Calculated properties

1. rhombohedral Y₁₀CP (R3̄m, no. 166), superlattice, 2/2 stacking: DFT (PBEsol) density of states within about 0.4 eV of the Fermi energy 1.225 states/eV per atom
2. trigonal silver gallium disulfide (P3m1, no. 156): hybrid DFT (HSE06) hole eff. mass (directional harmonic avg.) 0.528 m_0
3. HfNbSi2C4 (Pm), 1 + 1 superlattice: DFT (PBEsol) mean atomic volume 12.1 Å^3/atom
4. tetragonal Pb₂SeS (P4/mmm, no. 123), superlattice, 1/1 stacking: DFT (LDA) K_0 62 GPa